monoclinic HfO2 [P21/c], C on O's site next to S on O's site, in its lowest form at each charge by DD-r2SCAN (remark: not checked against measurements) => lowest principal value of the elastic dipole (positive if it expands the crystal) (charge -2, Fermi level at the valence band top) 8.4 eV, middle principal value of the elastic dipole (positive if it expands the crystal) (charge -2, Fermi level at the valence band top) 20.1 eV, highest principal value of the elastic dipole (positive if it expands the crystal) (charge -2, Fermi level at the valence band top) 31.8 eV